Ta3Ru4Zn (R-3m) was studied in PET-OMat-S (machine-learned potential) (remark: without LO-TO splitting), where its ω_max(Γ) equals 202 cm-1.
Al₈Ge (I4/mmm, No. 139) was studied in r2SCAN, where its lattice constant a equals 8.618 Å, its unit-cell parameter c equals 3.912 Å, its D_calc equals 3.297 g/cm^3 and its ⟨dNN⟩ equals 2.797 Å.
Within HSE06, Pb3Cd2S3Te2 (R3m) (+3% uniaxial strain along [1-100], other dimensions held) is found to have a computed band gap of 1.25 eV.
Within BEEF-vdW, Fe4Co6Pd5Pt (P-1) (remark: doubtful: the cells may differ in a second way, such as a distortion that only some of them made, so their differences needn't come from the stated change) is found to have a mean density of states in a window of roughly ±0.4 eV centred on EF of 1.038 states/eV per atom, a spin polarisation near the Fermi level of -69.43 % and a largest on-site spin moment of 2.773 μ_B.